First-principles data

crystal	space group	theory	result
scandium zirconate	P-1, triclinic	r²SCAN	effective mass of holes in a direction inclined at 15° to [111] 3.4 m_e; effective mass of holes in a direction inclined at 20° to [10−1] 5.2 m_e; effective mass of holes in a direction inclined at 21° to [1−10] 6.5 m_e
CuSn2TeS3	R-3m, rhombohedral	r2SCAN+rVV10	effective mass of holes in the a–b plane 3.0 m_e; hole eff. mass (c direction) 0.42 m_e
Ca2P2S6	P21/c	r²SCAN	hole effective mass at 13° from the c axis 1.6 m_e; hole effective mass at 13° from the normal to the bc plane 2.3 m_e; m_h* (∥ b) 5.0 m_e
LuBiCd2O6	R-3, rhombohedral	r²SCAN	effective mass of holes in the a–b plane 2.6 m_e; hole eff. mass (c direction) 7.3 m_e
AgBSe2	C2/c, monoclinic	r²SCAN	hole effective mass at 10° from the c axis 0.84 m_e; m_h* (∥ b) 1.1 m_e; hole effective mass at 10° from the normal to the bc plane 2.2 m_e
K2SnP2O7	P2_1/c, monoclinic	r²SCAN	m_h* (∥ b) 17 m_e; hole effective mass at 3° from the normal to the bc plane 27 m_e; hole effective mass at 3° from the c axis 39 m_e
C5H8LiNO4	P1, triclinic	r2SCAN+rVV10	effective mass of holes in a direction inclined at 9° to [1−10] 2.2 m_e; effective mass of holes in a direction inclined at 13° to [110] 7.4 m_e
PmCuOS	P4/nmm, tetragonal	r²SCAN	effective mass of holes in the a–b plane 0.94 m_e; hole eff. mass (c direction) 4.8 m_e
Tl2(SeO3)3	P2_1/c, monoclinic	r2SCAN+rVV10	hole effective mass at 13° from the normal to the bc plane 12 m_e; hole effective mass at 13° from the c axis 23 m_e; m_h* (∥ b) 27 m_e
SrLa2IrO6	P2_1/c, monoclinic	r²SCAN	hole effective mass at 23° from the normal to the bc plane 3.5 m_e; m_h* (∥ b) 8.1 m_e; hole effective mass at 23° from the c axis 17 m_e
KTl2YBr6	R3, rhombohedral	r2SCAN+rVV10	effective mass of holes in the a–b plane 4.5 m_e; hole eff. mass (c direction) 11 m_e
C9H12N4O3	P-1	r2SCAN+rVV10	hole effective mass at 4° from the normal to the bc plane 8.7 m_e
CsSrTaS4	P2_1/m, monoclinic	r2SCAN+rVV10	m_h* (∥ b) 0.57 m_e; hole effective mass along [100] 4.0 m_e; out-of-plane hole effective mass (⊥ ab) 20 m_e
NaMo3O8	C2/m	r2SCAN+U	hole effective mass along [100] 2.6 m_e; m_h* (∥ b) 6.0 m_e
Na4(O2)F6	P-1	r²SCAN	effective hole mass along a direction 8 degrees from the crystallographic b axis 10 m_e; hole effective mass at 8° from the normal to the bc plane 49 m_e
LiGaSiO4	Pna2_1, orthorhombic	r²SCAN	hole eff. mass (c direction) 13 m_e; m_h* (∥ b) 14 m_e; hole effective mass along [100] 18 m_e
Fe2PtCl8	C2/m, monoclinic	r2SCAN+U+rVV10	m* of holes at 3° from the normal to (001) 3.9 m_e; m_h* (∥ b) 27 m_e; effective mass of holes at 3° to the a-axis 28 m_e
TiSi2O6	Pbca, orthorhombic	r²SCAN	m_h* (∥ b) 3.2 m_e; hole eff. mass (c direction) 4.8 m_e; hole effective mass along [100] 9.7 m_e
Mn2FeSbO6	P2_1/c, monoclinic	r2SCAN+U	effective mass of holes at 13° to the a-axis 7.2 m_e; m* of holes at 13° from the normal to (001) 15 m_e; m_h* (∥ b) 16 m_e
SrMg3SnN4	I4_1/a, tetragonal	r²SCAN	effective mass of holes in the a–b plane 2.0 m_e; hole eff. mass (c direction) 6.8 m_e
Eu2ZnO2BrCl	I4mm, tetragonal	r²SCAN	effective mass of holes in the a–b plane 24 m_e
Bi2O(SeO4)2	P-1	r²SCAN	effective mass of holes at 3° to the a-axis 3.3 m_e; effective hole mass along a direction 3 degrees from the crystallographic b axis 8.4 m_e; m* of holes at 2° from the normal to (001) 38 m_e
VO2	C2/m	r2SCAN+U	m_h* (∥ b) 0.66 m_e; hole effective mass at 19° from the normal to the bc plane 1.6 m_e; hole effective mass at 19° from the c axis 4.2 m_e
FeAlW2O8	P-1, triclinic	r2SCAN+U	hole effective mass at 14° from the normal to the bc plane 6.6 m_e; effective mass of holes in a direction inclined at 12° to [11−1] 20 m_e
SrMnF6	R-3m, rhombohedral	r2SCAN+U	effective mass of holes in the a–b plane 3.3 m_e; hole eff. mass (c direction) 12 m_e
Ni3(PO4)(P2O7)	P21/c	r2SCAN+U	m_h* (∥ b) 5.7 m_e; effective mass of holes at 9° to the a-axis 35 m_e; m* of holes at 9° from the normal to (001) 38 m_e
TaCl2F2	Immm	r2SCAN+rVV10	hole eff. mass (c direction) 2.3 m_e
Na3Co(NO2)6	R-3, rhombohedral	r2SCAN+U	effective mass of holes in the a–b plane 3.0 m_e; hole eff. mass (c direction) 2.2 m_e
AgGa2O2(AsO4)	C2/c	r²SCAN	m* of holes at 9° from the normal to (001) 8.2 m_e; effective mass of holes at 9° to the a-axis 13 m_e; m_h* (∥ b) 20 m_e
Cu3TeS3Br	R3m, rhombohedral	r²SCAN	effective mass of holes in the a–b plane 1.3 m_e; hole eff. mass (c direction) 1.9 m_e
BaTi(AsO4)2	P-3, trigonal	r²SCAN	effective mass of holes in the a–b plane 3.7 m_e; hole eff. mass (c direction) 5.9 m_e
LaN	Pmmn	r²SCAN	hole effective mass along [100] 0.58 m_e; hole eff. mass (c direction) 0.73 m_e; m_h* (∥ b) 1.1 m_e